Simulation summary

In₂O(AsO₄) [P1̄] by r2SCAN meta-GGA => mean Bader charge (In) 1.73 e, mean Bader charge (As) 2.83 e, mean Bader charge (O) -1.26 e
PdCu₂Zn₈ [Imm2] by r2SCAN meta-GGA => mean Bader charge (Pd) -0.70 e, mean Bader charge (Cu) -0.23 e, mean Bader charge (Zn) 0.14 e
Y₈GaGe₃Se₄ [R3̄m] by r²SCAN+rVV10 => mean Bader charge (Y) 1.73 e, mean Bader charge (Ga) -1.81 e, mean Bader charge (Ge) -2.03 e, mean Bader charge (Se) -1.48 e
TiTa₃Fe₈ [R3m] by r2SCAN meta-GGA => mean Bader charge (Ti) 1.35 e, mean Bader charge (Ta) 0.81 e, mean Bader charge (Fe) -0.47 e
C₁₅H₁₇CuN₅O [P2₁] by r²SCAN+rVV10 => mean Bader charge (Cu) 1.12 e, mean Bader charge (C) 0.16 e, mean Bader charge (O) -1.19 e, mean Bader charge (N) -0.61 e, mean Bader charge (H) 0.05 e
Al₂BiP [I4̄2d] by r²SCAN+rVV10 => mean Bader charge (Al) 1.93 e, mean Bader charge (Bi) -1.66 e, mean Bader charge (P) -2.20 e
CaRu2GeAs [I4mm] by r2SCAN meta-GGA => mean Bader charge (Ca) 1.43 e, mean Bader charge (Ru) -0.45 e, mean Bader charge (Ge) -0.08 e, mean Bader charge (As) -0.45 e
NaPd(SO₄)₂ [C2/m] by r2SCAN meta-GGA => mean Bader charge (Na) 0.92 e, mean Bader charge (Pd) 1.46 e, mean Bader charge (S) 4.05 e, mean Bader charge (O) -1.31 e
La₆CoRh₂ [P2₁/c] by r2SCAN meta-GGA => mean Bader charge (La) 0.88 e, mean Bader charge (Co) -1.50 e, mean Bader charge (Rh) -1.88 e
Pt₃Zn₁₀ [Cm] by r2SCAN meta-GGA => mean Bader charge (Pt) -1.09 e, mean Bader charge (Zn) 0.33 e
IrBrCl₂ [C2/m] by r²SCAN+rVV10 => mean Bader charge (Ir) 0.92 e, mean Bader charge (Br) -0.19 e, mean Bader charge (Cl) -0.36 e
Sc₄Te₃Se [Cmmm] by r2SCAN meta-GGA => mean Bader charge (Sc) 1.52 e, mean Bader charge (Te) -1.44 e, mean Bader charge (Se) -1.77 e
La2PdAu3Ge4 [P-4m2] by r2SCAN meta-GGA => mean Bader charge (La) 1.65 e, mean Bader charge (Pd) -0.59 e, mean Bader charge (Au) -0.97 e, mean Bader charge (Ge) 0.05 e
Y3Pd2Ge4 [C2/m] by r2SCAN meta-GGA => mean Bader charge (Y) 1.77 e, mean Bader charge (Pd) -1.11 e, mean Bader charge (Ge) -0.77 e
NaBaInTe₃ [P2₁/m] by r²SCAN+rVV10 => mean Bader charge (Na) 0.85 e, mean Bader charge (Ba) 1.42 e, mean Bader charge (In) 0.78 e, mean Bader charge (Te) -1.02 e
La₄Rh₃Zn [Pmm2] by r2SCAN meta-GGA => mean Bader charge (La) 1.26 e, mean Bader charge (Rh) -1.43 e, mean Bader charge (Zn) -0.75 e
Cs₃La₂CeTe₆ [C2/m] by r²SCAN+rVV10 => mean Bader charge (Cs) 0.76 e, mean Bader charge (La) 1.77 e, mean Bader charge (Ce) 1.73 e, mean Bader charge (Te) -1.26 e
V₅GaAl₂ [I4/mmm] by r2SCAN meta-GGA => mean Bader charge (V) 0.32 e, mean Bader charge (Ga) -1.00 e, mean Bader charge (Al) -0.29 e
ZnMnCl₆ [P3̄1m] by r²SCAN+U+rVV10 => mean Bader charge (Zn) 1.22 e, mean Bader charge (Mn) 1.65 e, mean Bader charge (Cl) -0.48 e
CsK₂LaCl₆ [R3] by r²SCAN+rVV10 => mean Bader charge (Cs) 0.88 e, mean Bader charge (K) 0.86 e, mean Bader charge (La) 2.12 e, mean Bader charge (Cl) -0.79 e
BaSnTeO₆ [P3̄1c] by r2SCAN meta-GGA => mean Bader charge (Ba) 1.72 e, mean Bader charge (Sn) 2.56 e, mean Bader charge (Te) 3.40 e, mean Bader charge (O) -1.28 e
C₇H₄EuO₅P [Pna2₁] by r²SCAN+rVV10 => mean Bader charge (Eu) 2.26 e, mean Bader charge (H) 0.08 e, mean Bader charge (C) 0.13 e, mean Bader charge (P) 3.70 e, mean Bader charge (O) -1.43 e
Sr₂Ir₄SnGe₃ [P4̄m2] by r2SCAN meta-GGA => mean Bader charge (Sr) 1.42 e, mean Bader charge (Ir) -1.08 e, mean Bader charge (Sn) 0.69 e, mean Bader charge (Ge) 0.27 e
CsK₂AgS₂ [Pnnm] by r²SCAN+rVV10 => mean Bader charge (Cs) 0.76 e, mean Bader charge (K) 0.80 e, mean Bader charge (Ag) 0.08 e, mean Bader charge (S) -1.22 e
Mg₄AuSn [R3̄m] by r2SCAN meta-GGA => mean Bader charge (Mg) 1.48 e, mean Bader charge (Au) -3.13 e, mean Bader charge (Sn) -2.80 e
NiPTe [Pmn2₁] by r2SCAN meta-GGA => mean Bader charge (Ni) 0.17 e, mean Bader charge (P) -0.26 e, mean Bader charge (Te) 0.09 e
LaYCuSi₃ [Fmmm] by r2SCAN meta-GGA => mean Bader charge (La) 1.41 e, mean Bader charge (Y) 1.68 e, mean Bader charge (Cu) -0.75 e, mean Bader charge (Si) -0.78 e
LiNb₃Cl₈ [Cmce] by r2SCAN meta-GGA => mean Bader charge (Li) 0.91 e, mean Bader charge (Nb) 1.39 e, mean Bader charge (Cl) -0.64 e
α-Co₃Sn₂ by r2SCAN meta-GGA => mean Bader charge (Co) -0.15 e, mean Bader charge (Sn) 0.23 e
MgRh₃Al₂ [P3̄m1] by r2SCAN meta-GGA => mean Bader charge (Mg) 1.61 e, mean Bader charge (Rh) -1.85 e, mean Bader charge (Al) 1.98 e
CoNi₉Ga₂ [P4/mmm] by r2SCAN meta-GGA => mean Bader charge (Co) 0.25 e, mean Bader charge (Ni) -0.13 e, mean Bader charge (Ga) 0.45 e
Mn₂FeInC [P4/mmm] by r2SCAN meta-GGA => mean Bader charge (Mn) 0.72 e, mean Bader charge (Fe) 0.40 e, mean Bader charge (In) -0.20 e, mean Bader charge (C) -1.63 e